First-principles data

| Crystal | Space group | Theory | E_vac − EF [eV] |
|---|---|---|---|
| Lu2RhHg (103) | P4/mmm | DFT (r2SCAN) | 3.49 |